Calculations on LaBi2O4I (space group P4/mmm) with HSE yield a formation enthalpy of -1.90 eV atom⁻¹.